Simulation summary

With optB88-vdW//rev-vdW-DF2, we obtain for Pt(111) with adsorbed BF2 (remark: the same calculation in rev-vdW-DF2 missed its lab check) a formation energy relative to HF(g), BH3(g) and H2(g) of -3.92 eV.